Calculated properties

| crystal | symmetry | measured | method | result |
|---|---|---|---|---|
| Ta2Nb | #69 | - | DFT-r2SCAN | density 13.95 g/cm³; decomposition energy (negative if stable) 7 meV per atom; cohesive energy (E_coh) 7.45 eV/atom; total density of states (TDOS) at E_F 1.29 per eV per atom |
| MnSe | #129 | MnSe (Fm-3m): density 5.59 g/cm³; MnSe (α, Fm-3m): cohesive energy 697.9 kJ/mol (0 K, mass spectrometry) | r²SCAN+rVV10 | density 4.80 g/cm³; cohesive energy (E_coh) 3.96 eV/atom |
| LuPb3 | Pm-3m | - | DFT-r2SCAN | density 11.77 g/cm³; decomposition energy (negative if stable) 42 meV per atom; cohesive energy (E_coh) 3.42 eV/atom; total density of states (TDOS) at E_F 0.62 per eV per atom |
| OsIrBe2Si | P4/nmm | - | DFT-r2SCAN | density 12.53 g/cm³; cohesive energy (E_coh) 5.84 eV/atom; total density of states (TDOS) at E_F 0.496 per eV per atom |
| Sc2TcH2 | #139 | - | DFT-PBE | density 5.08 g/cm³; decomposition energy (negative if stable) 158 meV per atom; cohesive energy (E_coh) 4.28 eV/atom; total density of states (TDOS) at E_F 0.72 per eV per atom |
| Ba2CaMgPb2 | #115 | - | DFT-r2SCAN | density 5.66 g/cm³; decomposition energy (negative if stable) 0 meV per atom; cohesive energy (E_coh) 2.97 eV/atom; total density of states (TDOS) at E_F 0.01 per eV per atom |
| ScPd4PtH4 | Cmmm | - | DFT-PBEsol | density 10.98 g/cm³; total density of states (TDOS) at E_F 0.20 per eV per atom |
| skutterudite CoAs3 | - | density 6.5 g/cm³ (skutterudite, natural mineral) | DFT-r2SCAN | density 6.83 g/cm³; decomposition energy (negative if stable) -77 meV per atom; cohesive energy (E_coh) 3.62 eV/atom |
| KSbF6 | P42/mcm | KSbF6 (cubic, Ia-3): density 3.457 g/cm³ | r²SCAN+rVV10 | density 3.56 g/cm³; decomposition energy (negative if stable) 16 meV per atom; cohesive energy (E_coh) 3.93 eV/atom |
| Hg3(SO4)S2 | #8 | - | rev-vdW-DF2 | density 6.67 g/cm³; decomposition energy (negative if stable) 11 meV per atom |
| Tc3C | #166 | - | DFT-r2SCAN | density 10.48 g/cm³; cohesive energy (E_coh) 6.50 eV/atom; total density of states (TDOS) at E_F 0.669 per eV per atom |
| LiBi(CO3)2 | #31 | - | DFT-r2SCAN | density 4.97 g/cm³; decomposition energy (negative if stable) 71 meV per atom; cohesive energy (E_coh) 5.15 eV/atom |
| V2O5 | C2/m | V2O5 (Pmmn): cohesive energy 5.6292 eV per atom (0 K); V2O5 (orthorhombic, Pmmn): density 3.371 g/cm³ (293 K, calculated from X-ray cell) | r²SCAN+rVV10 | density 3.50 g/cm³; decomposition energy (negative if stable) 15 meV per atom; cohesive energy (E_coh) 5.94 eV/atom |
| Ca2MnZnSb2F2 | #115 | - | DFT-r2SCAN | density 5.03 g/cm³; decomposition energy (negative if stable) 19 meV per atom; cohesive energy (E_coh) 3.92 eV/atom |
| La4Ge4Br | #119 | - | r²SCAN+rVV10 | density 6.13 g/cm³; decomposition energy (negative if stable) 56 meV per atom; cohesive energy (E_coh) 4.96 eV/atom; total density of states (TDOS) at E_F 0.43 per eV per atom |
| TaVRu | #107 | - | DFT-r2SCAN | density 12.38 g/cm³; decomposition energy (negative if stable) 54 meV per atom; cohesive energy (E_coh) 6.64 eV/atom; total density of states (TDOS) at E_F 0.63 per eV per atom |